α-cristobalite SiO2(101) surface with 4.9 single silanol groups per nm², band of the Si-O stretch of OH bonded to Si (mixed with the bend of OH bonded to Si; antisymmetric Si-O stretch of OH bonded to Si; 5 modes per cell) at the reacting site before the step Si-O-H* + HfCl4 → Si-O-HfCl3* + HCl (earlier: SiCl4 binds at O-H and loses Cl as HCl, then H2O replaces the grafted group's Cl with OH, releasing HCl (three times)), lateral cell size 1.6 nm² by PBEsol (remark: not checked against measurements; rough, from few k-points) → infrared intensity (per cell, summed over both in-plane directions) 740 km/mol